Computed values

formula; case; functional; remark; transition level above valence band of bixbyite In2O3 (+2/+1) [eV]
W_In-H complex near the amorphous Al2O3/bixbyite In2O3(001) interface; in the bixbyite In2O3 region, d = 0.9 Å from interface 1; HISS; "one site in one model; a metastable level in HSE06; the passivant doesn't stay bonded at the defect; its depth differs with its charge; the same calculation in HSE06 missed its lab check"; 3.54